Calculated properties

r2SCAN meta-GGA run on ordered Hf1.5Zr0.5Mn [P4/mmm] finished: colour parameter L* = 79, a* value = 2, colour coordinate b* = 4, C* value in CIELAB color space = 5
r2SCAN+rVV10 run on K3Np2Se6Tl [C2/m] finished: largest magnetic moment from the spin density integrated over an atomic sphere = 3.02 μ_B
r2SCAN meta-GGA run on AgCaCuIn [F-43m] finished: V/N = 20.0 A^3/atom
r2SCAN meta-GGA run on Ba2NiZn4 [I4/mmm] finished: imaginary part of the dielectric constant due to interband transitions at 0.5 eV = 24, imaginary part of the dielectric constant due to interband transitions at 0.75 eV = 16, imaginary part of the dielectric constant due to interband transitions at 1 eV = 16, imaginary part of the dielectric constant due to interband transitions at 1.25 eV = 19, imaginary part of the dielectric constant due to interband transitions at 1.5 eV = 13, imaginary part of the dielectric constant due to interband transitions at 2 eV = 11
HSE06 hybrid DFT run on Li3S3SeTa [R3m] finished: calculated smallest direct gap = 4.25 eV, calculated band gap with SOC = 3.90 eV, calculated E_g^dir (with SOC) = 4.20 eV
r2SCAN meta-GGA run on Fe4Ni5Pt3 [P-1] finished: plasma energy = 4.74 eV, √⟨v_F²⟩ = 3.77 ×10⁵ m/s, ρ_0λ product = 12.2 ×10⁻¹⁶ Ω m², minimum plasma energy ħω_p = 4.41 eV, ω_p,max = 5.09 eV, resistivity–mean free path product along the best axis = 10.6 ×10⁻¹⁶ Ω m²
HSE06 hybrid DFT run on CdCu2SSe3Si [Cm] finished: calculated energy gap = 1.68 eV
r2SCAN meta-GGA run on Y3Mg3CuAg2 [P-62m] finished: imaginary part of the dielectric constant due to interband transitions at 0.5 eV = 110, imaginary part of the dielectric constant due to interband transitions at 0.75 eV = 45, imaginary part of the dielectric constant due to interband transitions at 1 eV = 25, imaginary part of the dielectric constant due to interband transitions at 1.25 eV = 21, imaginary part of the dielectric constant due to interband transitions at 1.5 eV = 23, imaginary part of the dielectric constant due to interband transitions at 2 eV = 14